compound	symmetry	system	method	remark	result
B5PAsSb3	R3m, No. 160	(10-10) in-plane biaxial strain of -1.5%	DFT (PBEsol)	-	E(ε) − E(0) 6.698 meV/atom; direction-averaged in-plane stress σ_ip (positive for tension) -4.672 GPa
wurtzite magnesium telluride	P6_3mc, No. 186	+4.5% [11-20]/[1-100] shear strain	MACE-MPA-0 (machine-learned potential)	-	E(ε) − E(0) 2.465 meV/atom; σ_shear 0.516 GPa
Ga2AlNP2	P3m1	+3% biaxial strain in the (0001) plane	DFT (PBEsol)	-	E(ε) − E(0) 18.13 meV/atom; direction-averaged in-plane stress σ_ip (positive for tension) 5.471 GPa
lithium scandium carbide (LiScC)	F-43m, No. 216	uniaxial [111] strain of +2%	DFT-LDA	-	E(ε) − E(0) 1.874 meV/atom; applied uniaxial stress (σ > 0 for tension) 2.575 GPa
CN	Pnnm	-1% uniaxial strain along [010]	DFT (PBEsol)	-	E(ε) − E(0) 0.899 meV/atom; applied uniaxial stress (σ > 0 for tension) -4.765 GPa
SnPb2Se2Te	P-3m1, No. 164	(10-10) in-plane biaxial strain of +3%	DFT (r2SCAN)	-	E(ε) − E(0) 13.12 meV/atom; direction-averaged in-plane stress σ_ip (positive for tension) 2.236 GPa
Hf2Mo	Cmcm	-1% uniaxial strain along [010]	MACE-MPA-0 (machine-learned potential)	-	E(ε) − E(0) 0.764 meV/atom; applied uniaxial stress (σ > 0 for tension) -1.209 GPa
B3 beryllium sulphide	-	(001) in-plane biaxial strain of -1.5%	MS-PBEl	-	E(ε) − E(0) 3.878 meV/atom; direction-averaged in-plane stress σ_ip (positive for tension) -2.819 GPa
Mg5Se2Te3	I-4m2, No. 119	uniaxial [001] strain of +1.6%	SevenNet-0 (machine-learned potential)	-	E(ε) − E(0) 0.683 meV/atom; applied uniaxial stress (σ > 0 for tension) 0.448 GPa
intermetallic MoNiAl2	Fm-3m, No. 225	(001) in-plane biaxial strain of +3%	EAM (force field)	-	E(ε) − E(0) -6.544 meV/atom; direction-averaged in-plane stress σ_ip (positive for tension) -1.341 GPa
BeGeN2	I-42d	+2.4% biaxial strain in the (001) plane, other dimensions held	DFT (PBEsol)	-	E(ε) − E(0) 13.88 meV/atom; direction-averaged in-plane stress σ_ip (positive for tension) 9.969 GPa
intermetallic Pt8NiPd	P4/m, No. 83	(001) biaxial strain, ε_∥ = +1.6%, ε_⊥ = 0	HSEsol	doubtful	E(ε) − E(0) 12.61 meV/atom; direction-averaged in-plane stress σ_ip (positive for tension) 8.319 GPa
AuCs4HCl2	P2/m, No. 10	uniaxial [010] strain of +1.5%	DFT (r2SCAN)	-	E(ε) − E(0) 0.297 meV/atom; applied uniaxial stress (σ > 0 for tension) 0.150 GPa
Rh2In2Sn	P-3m1	-3% biaxial strain in the (0001) plane	DFT (PBEsol)	doubtful	E(ε) − E(0) 25.72 meV/atom
A7 antimony	-	(11-20) in-plane biaxial strain of -1%	DFT (r2SCAN)	-	E(ε) − E(0) 1.458 meV/atom; direction-averaged in-plane stress σ_ip (positive for tension) -0.754 GPa
Sc3As2S	Immm, No. 71	(100) in-plane biaxial strain of -2%	DFT (r2SCAN)	-	E(ε) − E(0) 10.29 meV/atom; direction-averaged in-plane stress σ_ip (positive for tension) -4.344 GPa
magnesium cadmium sulfide (MgCd2S3)	I-4m2, No. 119	uniaxial [001] strain of +0.5%	DFT (r2SCAN)	-	E(ε) − E(0) 0.035 meV/atom; applied uniaxial stress (σ > 0 for tension) 0.136 GPa
lanthanum indium telluride (LaInTe2)	R3m, No. 160	uniaxial [11-20] strain of -1%	DFT (r2SCAN)	-	E(ε) − E(0) 0.381 meV/atom; applied uniaxial stress (σ > 0 for tension) -0.323 GPa
CsK2Rb2F5	C2/m	-2% uniaxial strain along [001]	DFT (r2SCAN)	-	E(ε) − E(0) 0.704 meV/atom; applied uniaxial stress (σ > 0 for tension) -0.503 GPa
cesium rubidium lanthanum oxide (CsRbLa2O4)	P-6m2, No. 187	(0001) biaxial strain, ε_∥ = +3%, ε_⊥ = 0	TM	-	E(ε) − E(0) 21.23 meV/atom; direction-averaged in-plane stress σ_ip (positive for tension) 5.550 GPa
indium gallium nitride (InGaN2)	R-3m, No. 166	(10-10) in-plane biaxial strain of -0.8%	PET-OMAD-S (machine-learned potential)	-	E(ε) − E(0) 1.453 meV/atom; direction-averaged in-plane stress σ_ip (positive for tension) -2.642 GPa
Al4GaPSb4	R3m, No. 160	(0001) biaxial strain, ε_∥ = +3%, ε_⊥ = 0	DFT (PBEsol)	-	E(ε) − E(0) 19.83 meV/atom; direction-averaged in-plane stress σ_ip (positive for tension) 3.641 GPa
Sr3TiAl2O9	P-3m1	+1% biaxial strain in the (0001) plane	MACE-MPA-0 (machine-learned potential)	-	E(ε) − E(0) 2.016 meV/atom; direction-averaged in-plane stress σ_ip (positive for tension) 2.766 GPa
Ga3AlP2Sb2	C2, No. 5	(100) in-plane biaxial strain of -1%	DFT-LDA	-	E(ε) − E(0) 1.696 meV/atom; direction-averaged in-plane stress σ_ip (positive for tension) -1.175 GPa